DFT results

formula & space group & case & theory & remark & ⁹¹Zr dipolar hyperfine term T (A∥ = a_iso + 2T) [MHz] \\
\hline
monoclinic zirconia & - & nearest-neighbor F_O–H_i pair, charge +1, spin 1/2, on the O site with 3 Zr at a mean 2.09 Å, about C1 symmetry, nucleus: Zr with 6 O at 2.11 to 2.21 Å and 1 F at 2.23 Å, with the most spin & PBEsol on HSE06 geometries & hardly checked against measurements for such a metal; this charge is never the stable one; the orbital term is left out, and may be large; the isotropic part lacks core polarization & -11.0 \\
HZO & Pc, #7 & point defect N_O, polar orthorhombic phase, Hf and Zr in alternate (001) planes, charge 0, spin 1/2, on the O site with 2 Hf and 1 Zr at a mean 2.11 Å, about C1 symmetry, nucleus: Zr with 6 O at 2.04 to 2.29 Å and 1 N at 2.20 Å, 2.2 Å from the atom with the most spin & PBEsol on HSE06 geometries & this charge is never the stable one; the isotropic part lacks core polarization & -0.69 \\